r²SCAN ΔSCF on r²SCAN+rVV10 geometries run on hydroxylated bixbyite Y₂O₃(111) surface with 3.1 bridging OH groups per nm², surface Y atom (bonded to 5 O, and to O of the adsorbate; 1.2 Å below the adsorbate-free surface's top heavy atom) beside the adsorbed product of the step OH* + CF3COOH → O2CCF3* + H2O, surface coverage 0.52 nm⁻² (remark: its lab check passed, but had no case like this; the product may have lower forms; less sure for a transition metal in a compound) finished: core-level Y 3d5/2 binding-energy shift (relative to the substrate's own line) = 0.66 eV, initial-state part of the Y 3d5/2 shift (relative to the substrate's own line) = 0.57 eV, final-state (screening) part of the Y 3d5/2 shift (relative to the substrate's own line) = 0.09 eV